DFT results

| Formula | Symmetry | System | Functional | E(ε) − E(0) [meV per atom] | τ [GPa] |
|---|---|---|---|---|---|
| tetragonal ordered Ge0.9Si0.1 | I-4m2 | +1.2% shear strain between [001] and [100] | PET-MAD-S 1.6 (machine-learned potential) | 0.458 | 0.545 |